Computed values

compound & symmetry & theory & remark & formation energy [eV per atom] & measured \\
\hline
Co$_3$IrPt$_4$Si$_4$ & No. 121 & r²SCAN & - & -0.48 & - \\
Mn$_4$Co$_4$Si$_3$Ge & No. 6 & r²SCAN & - & -0.43 & - \\
KSnF$_3$ & No. 148 & mBEEF & doubtful: it includes the strain energy of another functional's geometry & -2.68 & - \\
BaHfSe$_3$ & No. 63 & WC & doubtful: it includes the strain energy of another functional's geometry & -1.58 & - \\
MgSnO$_2$ & No. 40 & GGA-PBEsol & - & -1.82 & - \\
modified spinel Zn$_2$SiO$_4$ & - & r²SCAN+rVV10 & - & -2.23 & Zn2SiO4 (R-3): formation enthalpy = -1636.7 kJ/mol (298 K) \\
β-Mn-type Mo$_3$Al$_2$C & - & HSE & doubtful: it includes the strain energy of another functional's geometry & -0.19 & - \\
CaPdO$_3$ & No. 182 & SevenNet-0 (machine-learned potential) & - & -1.45 & - \\